DFT results

formula, system, method, remark, result
O vacancy holding one H in amorphous Ga-Zn oxide (Ga:Zn = 1:1), "Fermi level at the conduction band minimum (CBM), statistics over 23 possible electron trap sites", HSE06 (relaxed in HSE06), a learned potential made the glass; not checked against measurements, percentage of sites whose stable charge state is +1 74 %; percentage of sites whose stable charge state is -1 26 %
a-Ga-Zn-O (Ga:Zn = 1:2) containing an H_i defect, "Fermi level at the conduction band minimum (CBM), statistics over 28 possible electron trap sites", HISS, a learned potential made the glass, percentage of sites whose stable charge state is +1 68 %; percentage of sites whose stable charge state is -1 32 %
H interstitial in low-density amorphous InGaZnO₄ (5.24 g/cm³), "Fermi level at the conduction band minimum (CBM), statistics over 32 possible electron trap sites", r2SCAN, a learned potential made the glass, percentage of sites whose stable charge state is +1 100 %
hydrogen interstitial (H_i) in a-In-Ga-Zn-O with In:Ga:Zn = 2:1:2, "Fermi level at the conduction band minimum (CBM), statistics over 28 possible electron trap sites", HSE06, a learned potential made the glass, percentage of sites whose stable charge state is +1 100 %
hydrogen interstitial (H_i) in a-In-Ga-Zn-O with In:Ga:Zn = 10:1:1, "Fermi level at the conduction band minimum (CBM), statistics over 28 possible electron trap sites", HSE06, a learned potential made the glass, percentage of sites whose stable charge state is +1 100 %
O vacancy holding one H in amorphous In-Zn oxide (In:Zn = 1:5), "Fermi level at the conduction band minimum (CBM), statistics over 17 possible electron trap sites", HSE06, a learned potential made the glass; not checked against measurements, percentage of sites whose stable charge state is +1 100 %
hydrogen interstitial (H_i) in a-In-Ga-Zn-O with In:Ga:Zn = 1:2:1, "Fermi level at the conduction band minimum (CBM), statistics over 32 possible electron trap sites", HSE06, a learned potential made the glass, percentage of sites whose stable charge state is +1 94 %; percentage of sites whose stable charge state is -1 6 %
interstitial H in amorphous In-Ga-Zn oxide (In:Ga:Zn = 3:2:1), "32 sampled sites that can trap electrons, Fermi level at the conduction band minimum", HISS, a learned potential made the glass, percentage of sites whose stable charge state is +1 100 %
a-Ga-Zn-O (Ga:Zn = 5:1) containing an H_i defect, "Fermi level at the conduction band minimum (CBM), statistics over 32 possible electron trap sites", HSE06 (relaxed in HSE06), a learned potential made the glass, percentage of sites whose stable charge state is +1 81 %; percentage of sites whose stable charge state is -1 19 %
one H atom captured in an O vacancy in a-InGaZnO_x (In:Ga:Zn = 5:1:6), "Fermi level at the conduction band minimum (CBM), statistics over 20 possible electron trap sites", HISS, a learned potential made the glass; not checked against measurements, percentage of sites whose stable charge state is +1 95 %; percentage of sites whose stable charge state is -1 5 %
O vacancy holding one H in amorphous In-Ga oxide (In:Ga = 1:5), "Fermi level at the conduction band minimum (CBM), statistics over 24 possible electron trap sites", HSE06, a learned potential made the glass; not checked against measurements, percentage of sites whose stable charge state is +1 88 %; percentage of sites whose stable charge state is -1 12 %
one H atom captured in an O vacancy in a-InGaZnO_x (In:Ga:Zn = 3:1:1), "Fermi level at the conduction band minimum (CBM), statistics over 20 possible electron trap sites", HSE06, a learned potential made the glass; not checked against measurements, percentage of sites whose stable charge state is +1 100 %